Ba$_{3}$SrSSe$_{3}$ (space group Pmmm, no. 47)
functional: DFT-HSE06
remark: doubtful: it includes the strain energy of another functional's geometry
excess enthalpy over a mechanical mixture of Pmmm Ba$_{4}$SSe$_{3}$ and Pmmm Sr$_{4}$SSe$_{3}$: 9.761 meV atom⁻¹

barium cyanamide (space group R$\bar{3}$m, no. 166)
functional: DFT-HSE06
a-axis length: 4.297 Å
cell parameter along the c axis: 15.33 Å
density: 3.605 g/cc
mean nearest-neighbour distance: 1.625 Å
average distance between Ba and its 6 nearest neighbours: 2.812 Å
experimental value: BaCN2 (orthorhombic, Pn21a or Pnma): density = 3.11 g/cm³ (single crystal, X-ray density, X-ray diffraction)

Ag$_{2}$Sb (space group Fm$\bar{3}$m, no. 225)
functional: DFT (LDA)
lowest ω$_{opt}$(Γ) (< 0 if imaginary): 103.0 cm⁻¹

AlSiCN (space group P3m1, no. 156), -1.5% biaxial strain in the (11-20) plane
functional: DFT-HSE06
calculated lowest direct bandgap: 5.537 eV